Within r²SCAN+D3(BJ), Si3CN4 in Pm is found to have a V/N of 10.5 Å3/atom.

LuScCu2O2Se2 in P4mm was studied in MACE-MPA-0 (machine-learned potential), where its V/N equals 15.7 Å3/atom.